{"compound": "intermetallic ZrTi2Al4", "space_group": "I4/mmm", "method": "TM", "density of states within about 0.2 eV of the Fermi level [states/eV per atom]": 0.733}
{"compound": "silicon carbide", "space_group": "P4_2/mnm", "system": "-2% uniaxial strain along [100]", "method": "HSE", "calculated band gap [eV]": 3.03, "measured": "unstrained SiC (6H, P63mc): band gap 2.9 eV (300 K, indirect)"}
{"compound": "Ba2PSbO6", "space_group": "Fm-3m", "method": "HSE", "remark": "doubtful: it includes the strain energy of another functional's geometry", "energy of formation [eV per atom]": -2.16}
{"compound": "arsenopyrite-type FeAsTe", "method": "LAK", "energy of formation [eV per atom]": 0.14}